Calculated properties

With r2SCAN, we obtain for bromine substituting for silicon (6-fold site) in Fe3Al2Si3 in No. 2 (site fraction 1/12) (remark: doubtful) a M_tot per cell of 1 μ_B and a highest spin moment of any atom of 1.395 μ_B.
With PBEsol, we obtain for a neutral missing oxygen atom (3-fold site) in NiBi2PtO6 in No. 146 (30 atoms/cell) a M_tot per cell of 6 μ_B and a highest spin moment of any atom of 1.435 μ_B.
With AM05, we obtain for yttrium substituting for barium in BaSrSi in No. 62 (site fraction 1/8) (remark: doubtful) a M_tot per cell of 0.333 μ_B and a highest spin moment of any atom of 0.099 μ_B.
Calculations on bromine substituting for sulfur (site 5 of 5) in Cd4Zn4S5Te3 in No. 156 (site fraction 1/15) with LDA (remark: doubtful) yield a M_tot per cell of 0.079 μ_B and a highest spin moment of any atom of 0.007 μ_B.
Calculations on tin substituting for gallium (site 1 of 2) in defect chalcopyrite MnGa2S4 (site fraction 1/10) with LDA yield a M_tot per cell of 24 μ_B and a highest spin moment of any atom of 4.077 μ_B.
Calculations on zirconium substituting for bismuth in CaBi2O4 in No. 12 (site fraction 1/8) with r2SCAN+rVV10 (remark: doubtful) yield a M_tot per cell of 0.333 μ_B and a highest spin moment of any atom of 0.023 μ_B.
With r2SCAN, we obtain for a neutral Cs vacancy in Cs2CuMnCl6 in I4/mmm (30-atom cell) a M_tot per cell of 11 μ_B and a highest spin moment of any atom of 3.975 μ_B.
Calculations on H substituting for O (site 3 of 5) in monoclinic Gd2O3 in C2/m (1 in 18) with r2SCAN yield a M_tot per cell of 85 μ_B and a highest spin moment of any atom of 6.822 μ_B.
With r2SCAN, we obtain for antimony substituting for tin in CdZnSnSe4 in No. 82 (site fraction 1/5) a M_tot per cell of 1 μ_B and a highest spin moment of any atom of 0.142 μ_B.
With r2SCAN+SOC, we obtain for rhenium substituting for lithium (3-fold site) in anticotunnite Li2O (Re doping level: 12.5%) (remark: doubtful: the moment doesn't fit the electron count, so bands are partly filled on this k-mesh) a M_tot per cell of 0.761 μ_B, a highest spin moment of any atom of 0.663 μ_B and a largest single-atom μ_orb (magnitude) of 0.103 μ_B.
Calculations on a neutral O vacancy (site 1 of 4) in HCuTlSO5 in P21/m (36-atom cell) with r2SCAN0 yield a M_tot per cell of 2 μ_B and a highest spin moment of any atom of 0.816 μ_B.
With r2SCAN, we obtain for a neutral missing aluminum atom (next to 1 As and 3 P) in In2AlP2As in No. 8 (36 atoms/cell) a M_tot per cell of 0.999 μ_B and a highest spin moment of any atom of 0.188 μ_B.
Calculations on germanium substituting for silicon in Sr3Fe3Si2NbO14 in No. 150 (site fraction 1/6) with r2SCAN+rVV10 (remark: not the ground state) yield a M_tot per cell of 45 μ_B and a highest spin moment of any atom of 3.892 μ_B.
Calculations on a neutral missing oxygen atom (3-fold site) in CsFeMo2O8 in No. 164 (36 atoms/cell) with PBEsol (remark: not the ground state) yield a M_tot per cell of 13 μ_B and a highest spin moment of any atom of 3.581 μ_B.
With PBEsol, we obtain for a neutral silver-on-sulfur antisite defect in NaAg3HfS4 in No. 215 (36 atoms/cell) a M_tot per cell of 1 μ_B and a highest spin moment of any atom of 0.124 μ_B.
Calculations on iridium substituting for platinum in L12 MnPt3 in No. 221 (site fraction 1/24) with HSE06 (remark: doubtful) yield a M_tot per cell of 39.6 μ_B.